1. IrH(CO)4(ads) → Ir(CO)4(ads) + H(ads) on Ir(111) at a CO precoverage of 5.8 nm⁻², in-plane cell area 1.03 nm²: RPBE//rev-vdW-DF2 (remark: the layer rearranges into a higher form than its reference, and a lower one may exist; an adsorbed state may be short-lived; it may split as it lands; only an estimate, as no saddle converged; the reactant is unbound in this method, so this means little) activation barrier from the adsorbed reactant 0.19 eV
2. reaction MoH2(EtCp)2* → MoH2(cyclo[C(CHCH3)CHCHCHCH])(EtCp)* + H* on Mo(110) precovered with 1.7 (EtCp) per nm², in-plane cell area 1.75 nm²: r²SCAN+rVV10//rev-vdW-DF2 (remark: the same calculation in rev-vdW-DF2 missed its lab check on clean surfaces' barriers; an adsorbate's ring lies on the surface, and has nearly left its metal) activation barrier from the adsorbed reactant 0.78 eV